Within r2SCAN, Pd2AgAu3In3 in P-62m is found to have an absorption of a small sphere in water (400 to 700 nm) of 24 μm²/μm³ and an absorption of a small sphere in water (700 to 1350 nm) of 2.4 μm²/μm³.
Within r2SCAN, W2RhIr2B5 in Imm2 is found to have an absorption of a small sphere in water (400 to 700 nm) of 12 μm²/μm³ and an absorption of a small sphere in water (700 to 1350 nm) of 4.3 μm²/μm³.